First-principles data

When MgRhPdZn in F-43m is calculated with DFT (PBEsol), the bulk modulus is 149 GPa.